Compound  Symmetry  Theory  Shear modulus μ [GPa]  Young modulus [GPa]
Y6PtCu23Zn6  P3m1  PBEsol  45  121